Computed values

According to r2SCAN meta-GGA, Pt on Si's site next to Sb on Si's site in diamond cubic Si in Fd-3m (charge -1) (remark: such values missed their lab check; the ground state's spin is unsure; one k-point can split like atoms by about 0.3 eV; the frozen core may make Si's shifts 10 to 20% too large) has a mean initial-state Si 2p binding energy shift of 2 atoms at 2.9 Å from the defect centre, relative to the pristine crystal of -0.31 eV, a ΔE$_{B}$(Si 2p) w.r.t. perfect bulk (initial-state approx., 1 atom, 3.0 Å from defect center) of -1.00 eV, a Si 2p binding energy shift from the defect-free crystal in the initial-state approximation, for one atom 3.2 Å from the defect centre (lower value of 2 site types at this distance) of -0.14 eV, a silicon 2p initial-state chemical shift in binding energy, referenced to the perfect lattice and averaged over the 2 atoms in the higher-valued of 2 distinct sets lying 3.2 Å from the centre of the defect of -0.07 eV, a mean initial-state Si 2p binding energy shift of 2 atoms at 3.9 Å from the defect centre, relative to the pristine crystal of -0.15 eV and an initial-state Si 2p core-level binding energy shift relative to the pristine crystal, averaged over 2 atoms at 4.0 Å from the defect center (lower value of 2 inequivalent site types at that distance) of -0.39 eV.
According to r2SCAN meta-GGA, the germanium–boron complex (Ge$_{Si}$–B$_{Si}$) in 4H-SiC (4H phase, q = -1, Si lattice site with 4 Si–C distances of 1.89–1.90 Å) (remark: such values missed their lab check) has a ΔE$_{B}$(Si 2p) w.r.t. perfect bulk (initial-state approx., 1 atom, 3.4 Å from defect center) of -0.47 eV, a mean initial-state Si 2p binding energy shift of 4 atoms at 4.0 Å from the defect centre, relative to the pristine crystal of -0.46 eV and a ΔE$_{B}$(Si 2p) w.r.t. perfect bulk (initial-state approx., 1 atom, 4.5 Å from defect center) of -0.47 eV.
According to r2SCAN meta-GGA, the titanium–germanium complex (Ti$_{Si}$–Ge$_{Si}$) in beta-Si$_{3}$N$_{4}$ in P6$_{3}$/m (defect charge of 0) (remark: such values missed their lab check) has an initial-state chemical shift of the silicon 2p binding energy, referenced to the perfect lattice, for the atom with the higher value of 2 distinct kinds lying 3.9 Å from the centre of the defect of -0.06 eV, a ΔE$_{B}$(Si 2p) w.r.t. perfect bulk (initial-state approx., 1 atom, 4.2 Å from defect center) of -0.03 eV and a ΔE$_{B}$(N 1s) w.r.t. perfect bulk (initial-state approx., 1 atom, 4.4 Å from defect center) of 0.30 eV.